Simulation summary

We ran r2SCAN meta-GGA on β-Mg2P2O7 (space group C2/m) and found that its density of states effective mass for electrons is 0.47 m0, its CB effective density of states at 300 K is 8.2e+18 per cm³, its energy difference between the first and second conduction bands is 3.29 eV, its effective mass (holes) is 2.6 m0, its density of states effective mass of holes is 3.1 m0 and its Nv at 300 K is 1.4e+20 per cm³.
We ran r2SCAN meta-GGA on orthorhombic Cr1 Cu1 S4 Sn1 (space group Imma) and found that its density of states effective mass for electrons is 0.61 m0, its CB effective density of states at 300 K is 1.2e+19 per cm³, its CB1–CB2 separation within the CBM spin channel is 0.13 eV, its effective mass (holes) is 1.3 m0, its density of states effective mass of holes is 1.8 m0 and its Nv at 300 K is 5.8e+19 per cm³.
When monoclinic Ca3 Ce2 N6 Np1 (space group C2/m) is calculated with r2SCAN meta-GGA, the density of states effective mass for electrons is 8.7 m0, the CB effective density of states at 300 K is 6.4e+20 per cm³, the CB1–CB2 separation within the CBM spin channel is 0.00 eV, the energy offset to the CBM of the other spin channel is 0.08 eV, the effective mass (holes) is 7.3 m0 and the density of states effective mass of holes is 7.6 m0.
We ran r2SCAN meta-GGA on ScRhF6 (space group R-3) and found that its density of states effective mass for electrons is 11 m0, its CB effective density of states at 300 K is 8.8e+20 per cm³, its energy difference between the first and second conduction bands is 0.00 eV, its effective mass (holes) is 16 m0, its density of states effective mass of holes is 39 m0 and its Nv at 300 K is 6.1e+21 per cm³.